1. Ca2Pt3NiSi4 (P-4m2, No. 115), neutral vacancy on the Pt sublattice (V_Pt) (4-fold site), 30-atom cell, from the pure elements: DFT-PBEsol E_f 2.53 eV
2. HfGe2Si3N8 (C2/m, No. 12), neutral vacancy on the N sublattice (V_N) (next to 2 Ge and 2 Si), 56-atom cell, from the pure elements: r2SCAN+SOC E_f 3.85 eV